| compound | symmetry | system | method | remark | result |
|---|---|---|---|---|---|
| TiNbAl6 | C2/m | neutral missing aluminum atom (next to 8 Al, 1 Nb and 3 Ti), supercell size: 24 atoms | revTPSS | - | density of electronic states g(E) within roughly 0.4 eV on either side of the Fermi level 0.484 states/eV per atom |
| Pt3AuAs8 | R-3 | - | MN15-L | - | density of electronic states g(E) within roughly 0.4 eV on either side of the Fermi level 0.287 states/eV per atom |
| Rh2ZnSn4 | R-3m | copper substitutional on zinc, site fraction 1/4 | r2SCAN+SOC | - | density of electronic states g(E) within roughly 0.4 eV on either side of the Fermi level 0.400 states/eV per atom |
| ZrSe | P63/mmc | - | PBEsol | - | density of electronic states g(E) within roughly 0.4 eV on either side of the Fermi level 0.368 states/eV per atom |
| Ir2PbGe | Pmc2_1 | - | LDA | - | density of electronic states g(E) within roughly 0.4 eV on either side of the Fermi level 0.526 states/eV per atom |
| Ca2LaCu4Si4 | Immm | neutral copper-on-silicon antisite defect (3-fold site), supercell size: 33 atoms | HSE06 | - | density of electronic states g(E) within roughly 0.4 eV on either side of the Fermi level 0.336 states/eV per atom |
| MnCo3Al4 | P4/mmm | neutral manganese-on-cobalt antisite defect (site 1 of 2), supercell size: 32 atoms | PBEsol | - | density of electronic states g(E) within roughly 0.4 eV on either side of the Fermi level 0.546 states/eV per atom; spin polarization around the Fermi energy -26.71 %; total spin magnetic moment of the cell 8.022 Bohr magnetons; maximum atom-resolved spin moment 2.018 Bohr magnetons |
| LaAu2ZnGa | I-4m2 | silver substitutional on gold, site fraction 1/10 | r2SCAN | - | density of electronic states g(E) within roughly 0.4 eV on either side of the Fermi level 0.570 states/eV per atom |
| Ti3IrO(110) slab | Cmcm | 5.7 Å thick film | r2SCAN+rVV10 | - | density of electronic states g(E) within roughly 0.4 eV on either side of the Fermi level 0.646 states/eV per atom |
| RhPdNiAl | F-43m | neutral nickel-on-palladium antisite defect, supercell size: 32 atoms | HSE06 | doubtful: the run may have ended in a false, metastable or unconverged electronic or spin state | density of electronic states g(E) within roughly 0.4 eV on either side of the Fermi level 0.230 states/eV per atom; spin polarization around the Fermi energy -25.86 %; total spin magnetic moment of the cell 10.04 Bohr magnetons; maximum atom-resolved spin moment 1.355 Bohr magnetons |
| epsilon-Fe5Al8 | - | beryllium substitutional on iron (12-fold site), site fraction 1/10 | SCAN | - | density of electronic states g(E) within roughly 0.4 eV on either side of the Fermi level 0.410 states/eV per atom; spin polarization around the Fermi energy -25.79 %; total spin magnetic moment of the cell 15.12 Bohr magnetons; maximum atom-resolved spin moment 2.266 Bohr magnetons |
| IrSn | P-3m1 | V substituting for Sn, 1 in 18 | optB86b-vdW | - | density of electronic states g(E) within roughly 0.4 eV on either side of the Fermi level 0.423 states/eV per atom |
| Ti2Rh | I4/mmm | - | LDA | - | density of electronic states g(E) within roughly 0.4 eV on either side of the Fermi level 0.678 states/eV per atom |
| TiTa2Nb5 | I4/mmm | - | PBEsol | - | density of electronic states g(E) within roughly 0.4 eV on either side of the Fermi level 1.490 states/eV per atom |
| Sc3InHf2N6 | Pm | neutral scandium-on-hafnium antisite defect (site 1 of 2), supercell size: 24 atoms | HISS | - | density of electronic states g(E) within roughly 0.4 eV on either side of the Fermi level 0.133 states/eV per atom |
| Y4ZnC2Bi | P-6m2 | - | PBEsol | - | density of electronic states g(E) within roughly 0.4 eV on either side of the Fermi level 0.614 states/eV per atom |
| NbIr | Pmma | - | r2SCAN+SOC | - | density of electronic states g(E) within roughly 0.4 eV on either side of the Fermi level 0.849 states/eV per atom |
| TaV2Ni6Zn3 | Cmmm | - | MS-PBEl | - | density of electronic states g(E) within roughly 0.4 eV on either side of the Fermi level 0.633 states/eV per atom |
| YAuSi | P63/mmc | - | rVV10 | - | density of electronic states g(E) within roughly 0.4 eV on either side of the Fermi level 0.458 states/eV per atom |
| Sc5Si2Te | Fmmm | neutral tellurium-on-scandium antisite defect (9-fold site), supercell size: 32 atoms | MS1 | - | density of electronic states g(E) within roughly 0.4 eV on either side of the Fermi level 0.981 states/eV per atom |
| Fe5Ga | C2/m | In substituting for Ga, 1 in 4 | PBEsol | - | density of electronic states g(E) within roughly 0.4 eV on either side of the Fermi level 0.887 states/eV per atom; spin polarization around the Fermi energy -16.82 %; total spin magnetic moment of the cell 43.56 Bohr magnetons; maximum atom-resolved spin moment 2.376 Bohr magnetons |
| TaNbV2N4 | P-6m2 | O substituting for N (next to 3 Ta and 3 V), 1 in 16 | r2SCAN | - | density of electronic states g(E) within roughly 0.4 eV on either side of the Fermi level 0.264 states/eV per atom |
| Mn5Si3-type Zr5Si3 | P63/mcm | Cd substituting for Zr (15-fold site), 1 in 20 | optB88-vdW | - | density of electronic states g(E) within roughly 0.4 eV on either side of the Fermi level 0.545 states/eV per atom |
| FeCo5Ga6 | C2/m | Cd substituting for Ga (next to 6 Co and 2 Fe), 1 in 12 | HSE06 | - | density of electronic states g(E) within roughly 0.4 eV on either side of the Fermi level 0.192 states/eV per atom |
| Cu2NiZnTe4 | I-42m | Ag substituting for Cu, 1 in 8 | PBEsol | - | density of electronic states g(E) within roughly 0.4 eV on either side of the Fermi level 0.679 states/eV per atom |
| Fe6GaAl | P4/mmm | nickel substitutional on iron (next to 4 Al and 8 Fe), x_Ni = 8.33% | r2SCAN | - | density of electronic states g(E) within roughly 0.4 eV on either side of the Fermi level 0.469 states/eV per atom; spin polarization around the Fermi energy -42.81 %; total spin magnetic moment of the cell 27.07 Bohr magnetons; maximum atom-resolved spin moment 2.636 Bohr magnetons |
| Y4CuSn8 | Pmm2 | Hf substituting for Y (site 3 of 4), 1 in 8 | PBEsol | - | density of electronic states g(E) within roughly 0.4 eV on either side of the Fermi level 0.350 states/eV per atom |
| AgIn4SbSe8 | R3m | neutral Se vacancy (next to 1 Ag and 3 In), 28-atom cell | r2SCAN+SOC | - | density of electronic states g(E) within roughly 0.4 eV on either side of the Fermi level 0.209 states/eV per atom |
| RuBr3 | P63/mcm | - | rev-vdW-DF2 | - | density of electronic states g(E) within roughly 0.4 eV on either side of the Fermi level 0.722 states/eV per atom |
| VWGeSi3 | P4mm | antimony substitutional on germanium, site fraction 1/4 | r2SCAN | - | density of electronic states g(E) within roughly 0.4 eV on either side of the Fermi level 0.289 states/eV per atom |
| Mg8Au3Sn2 | Cmmm | - | PBEsol | - | density of electronic states g(E) within roughly 0.4 eV on either side of the Fermi level 0.314 states/eV per atom |
| Ti2NbVO8 | Immm | zirconium substitutional on titanium, site fraction 1/8 | PBEsol | - | density of electronic states g(E) within roughly 0.4 eV on either side of the Fermi level 0.354 states/eV per atom; spin polarization around the Fermi energy 74.95 %; total spin magnetic moment of the cell 7.999 Bohr magnetons; maximum atom-resolved spin moment 1.306 Bohr magnetons |